* Cu2 Hg1 Se2 Sn1 Te2 (Fmm2): r2SCAN+rVV10 nearest neighbours (Cu–Se) 2.43 Å, nearest neighbours (Cu–Te) 2.55 Å, nearest neighbours (Sn–Se) 2.61 Å, nearest neighbours (Hg–Se) 2.71 Å